Compound, Symmetry, Case, Functional, Result
Ti2SiSbTe2, P-4m2, on the lattice of Ti2SiAsTe2, HSE06+D3(BJ), C33 47.65 GPa; C44 52.63 GPa; ν_VRH 0.236
Cs2SnBr4I2, I4/mmm, -, r2SCAN meta-GGA, "C33 14.84 GPa; C44 8.01 GPa; ν_VRH 0.270; speed of sound (longitudinal, polycrystalline) 2.054 km/s; S-wave velocity of the polycrystalline material 1.154 km/s; θ_D from the mean sound velocity 111.7 K"
Zr6CSn, R-3, -, HSE06 hybrid DFT, "C33 210.0 GPa; C44 58.02 GPa; ν_VRH 0.278; speed of sound (longitudinal, polycrystalline) 5.359 km/s; S-wave velocity of the polycrystalline material 2.972 km/s; θ_D from the mean sound velocity 357.4 K"
intermetallic SrCu, P63/mmc, -, HSE06 hybrid DFT, "C33 32.58 GPa; C44 7.18 GPa; ν_VRH 0.294; speed of sound (longitudinal, polycrystalline) 3.082 km/s; S-wave velocity of the polycrystalline material 1.666 km/s; θ_D from the mean sound velocity 173.9 K"
intermetallic Co5GaAl4, P4/mmm, -, r2SCAN meta-GGA, "C33 332.9 GPa; C44 155.4 GPa; ν_VRH 0.233; speed of sound (longitudinal, polycrystalline) 7.329 km/s; S-wave velocity of the polycrystalline material 4.324 km/s; θ_D from the mean sound velocity 635.6 K"
TaWNb2Si4Sb4, I4mm, -, DFT (PBEsol), "C33 277.2 GPa; C44 108.5 GPa; ν_VRH 0.226; speed of sound (longitudinal, polycrystalline) 5.650 km/s; S-wave velocity of the polycrystalline material 3.360 km/s; θ_D from the mean sound velocity 425.1 K"
intermetallic Pt2ZnIn2, P-3m1, at 8 GPa, DFT (PBEsol), "C33 305.9 GPa; C44 67.74 GPa; ν_VRH 0.361; speed of sound (longitudinal, polycrystalline) 4.371 km/s; S-wave velocity of the polycrystalline material 2.039 km/s; θ_D from the mean sound velocity 264.0 K"
titanium germanide (Ti2Ge), I4/mcm, -, r2SCAN meta-GGA, "C33 275.7 GPa; C44 120.1 GPa; ν_VRH 0.211; speed of sound (longitudinal, polycrystalline) 6.853 km/s; S-wave velocity of the polycrystalline material 4.148 km/s; θ_D from the mean sound velocity 540.1 K"